Calculated properties

At the r2SCAN level, Cs2Pd2TeSe4 in Fmmm shows a theoretical density of 5.34 g/cm³, an energy above the lowest-energy combination of other phases of 83 meV/atom and an E_coh of 3.14 eV atom⁻¹.
According to r2SCAN, Zn2GaPN4 in I-4 has a theoretical density of 5.63 g/cm³ and an E_coh of 4.14 eV atom⁻¹.